Simulation summary

Pb4SnTe5 in R-3m, #166, (10-110)-oriented surface | HSE06, as a correction to r2SCAN+rVV10 | ionisation energy by HSE06: 4.53 eV | electron affinity by HSE06 at the most stable face: 3.61 eV
PtAlGe in F-43m | DFT (r2SCAN) | energy of formation: -0.7 eV per atom